formula & space group & case & theory & remark & result \\
\hline
Ni5Ag3 & Cmmm & - & PET-OMat-S (machine-learned potential) & - & polycrystalline shear modulus in the Voigt-Reuss-Hill approximation 52.11 GPa; Hill-averaged Young's modulus 139.8 GPa; Poisson's ratio (Voigt–Reuss–Hill average) 0.341; longitudinal sound velocity v$_l$ (polycrystalline) 4.732 km s⁻¹; transverse elastic wave velocity in the polycrystal 2.325 km s⁻¹; θ$_D$ from the mean sound velocity 328.2 K \\
rhombohedral LaIrAl$_2$(11$\bar{2}$0) & R3m, no. 160 & 4.4 Å slab & vdW-DF3-opt2 & - & work function 3.2 eV \\
Cs3KHf4Te8 & R3m & - & HISS & - & theoretical band gap 0.0 eV \\
tetragonal CaIr$_2$GaSi & P4/nmm, no. 129 & - & DFT (PBEsol) & - & D(E) averaged from about 0.2 eV below to about 0.2 eV above E$_F$ 0.321 states/eV per atom; polycrystalline shear modulus in the Voigt-Reuss-Hill approximation 56.11 GPa; Hill-averaged Young's modulus 150.4 GPa; C$_{11}$ 228.6 GPa; C$_{12}$ 109.3 GPa; C$_{13}$ 126.1 GPa \\
barytocalcite Ba$_{0.5}$Ca$_{0.5}$CO$_{3}$ & - & - & DD-r²SCANH & - & theoretical largest energy gap near the Fermi level 8.988 eV; theoretical energy separation between the highest filled and lowest empty states 8.988 eV \\
tetragonal Ba$_4$SnS$_5$ & I4/m, no. 87 & - & DFT (PBEsol) & - & harmonic average of the effective mass of holes over crystal directions 0.552 m_e; median energy of optical excitations 4.352 eV \\
tetragonal NpFe$_2$Ge$_2$ & I4/mmm, no. 139 & - & TASK & - & D(E) averaged from about 0.2 eV below to about 0.2 eV above E$_F$ 1.093 states/eV per atom; spin polarization near E$_F$ 30.71 %; highest spin magnetic moment among all atomic sites 3.864 Bohr magnetons \\
rhombohedral RbKSrCr$_2$O$_8$ & R3m, no. 160 & - & PET-OMAD-S (machine-learned potential) & - & ω$_{max}$(Γ) of the simulation cell 954.8 cm-1 \\
Ta4Nb4CN3 & P3m1 & neutral N interstitial, 48-atom cell, from the pure elements & WC & doubtful: it includes the strain energy of another functional's geometry & defect formation energy -2.1 eV \\
La$_6$AlSb$_2$ & - & (10-10) film, thickness t ≈ 7 Å (ordered-cell indices), Lu substitution at the outermost La sites & BLYP & - & work function 2.3 eV \\
tetragonal PdAuAl$_4$(101) & P4/mmm, no. 123 & 10.3 Å slab & DFT (PBEsol) & - & work function 4.1 eV \\
trigonal Hf$_3$Zr$_2$Se$_6$Te$_4$ & P3m1, no. 156 & Zr-site vanadium (site 1 of 2), sublattice concentration 1/6 & rVV10 & - & energy of substitution 2.2 eV \\
tetragonal Mg$_2$PdGa$_8$ & P4/mmm, no. 123 & neutral Ga self-interstitial, 33-atom simulation cell, with respect to the elemental phases & DFT (PBEsol) & - & defect formation energy 0.7 eV \\
Al$_{3}$GaInP$_{5}$ & Imm2, #44 & (100) slab, 3.9 Å slab & DFT (PBEsol) & - & ionisation energy 5.6 eV \\
orthorhombic YGe$_2$NbO$_6$(010) & Amm2, no. 38 & 6.2 Å slab & DFT (PBEsol) & - & E$_{surf}$ 0.6 J/m2 \\
tetragonal hafnium germanate(101) & I4$_1$/a, no. 88 & 13.2 Å slab & DFT (PBEsol) & - & electron affinity χ 2.8 eV \\
Sc2STe2 & Cm & - & r²SCAN+D3(BJ) & - & unit cell dimension a 14.53 Å; b-axis length 3.737 Å; c-axis lattice parameter 10.02 Å; crystal density 4.681 g/cm³; mean nearest-neighbour distance 2.709 Å; angle β between the conventional lattice vectors a and c 100.4 ° \\
rhombohedral Pd$_3$CuSe$_6$ & R3, no. 146 & Pd-site Fe (site 1 of 3), sublattice concentration 1/12 & DFT-LDA & - & D(E) averaged from about 0.4 eV below to about 0.4 eV above E$_F$ 0.505 states/eV per atom \\
monoclinic MgRh$_2$Zn$_3$(010) & P2$_1$/m, no. 11 & 8.1 Å slab & HSE06 hybrid DFT & - & theoretical band gap 0.0 eV \\
B2 CoFe & Pm-3m & Au substituting for Co, 1 in 16 & MACE-MPA-0 (machine-learned potential) & - & energy of substitution 1.5 eV \\
tetragonal V$_5$Al$_4$(110) & I4/mmm, no. 139 & 12.2 Å slab & HSE06 hybrid DFT & doubtful: it includes the strain energy of another functional's geometry & E$_{surf}$ 1.9 J/m2 \\
orthorhombic Na$_2$CdCl$_4$ & Cmmm, no. 65 & - & DFT (PBEsol) & - & polycrystalline shear modulus in the Voigt-Reuss-Hill approximation 10.76 GPa; Hill-averaged Young's modulus 26.98 GPa; Poisson's ratio (Voigt–Reuss–Hill average) 0.254; longitudinal sound velocity v$_l$ (polycrystalline) 3.370 km s⁻¹; transverse elastic wave velocity in the polycrystal 1.936 km s⁻¹; θ$_D$ from the mean sound velocity 219.5 K \\
MgIn6Sn2 & P-3m1 & (11-20) surface, 5.2 Å film & optB88-vdW & doubtful & D(E) averaged from about 0.2 eV below to about 0.2 eV above E$_F$ 0.514 states/eV per atom \\
orthorhombic barium metaniobate & Pbam, no. 55 & Nb-site Re, sublattice concentration 1/8 & r²SCAN+rVV10 & - & net spin magnetisation per cell 2 Bohr magnetons \\